DFT results

We ran RPBE//rev-vdW-DF2 on the reaction Ir(Me-amd)(CO)2* → Ir(CH3NC(CH3)NCH2)(CO)2* + H* on Ir(111) precovered with 6.2 CH3 per nm² (1.61 nm² cell, Me-amd: N,N'-dimethylacetamidinate) (remark: the reactant is unbound in this method, so this means little) and found that its activation barrier from the adsorbed reactant is 1.26 eV. We ran optB88-vdW//rev-vdW-DF2 on the F-transfer step from adsorbed PF2O to the Rh(100) surface, PF2O* → PFO* + F* (remark: the same calculation in rev-vdW-DF2 missed its lab check) and found that its activation barrier from the adsorbed reactant is 0.95 eV. We ran RPBE//rev-vdW-DF2 on the reaction Mo(cyclo[CCHCHCHCHCH])(C6H6)* → Mo(C6H6)* + cyclo[CCHCHCHCHCH]* on Mo(110) (remark: an adsorbate's ring lies on the surface, and has nearly left its metal; the saddle has no imaginary mode on a rigid slab) and found that its activation barrier from the adsorbed reactant is 0.87 eV.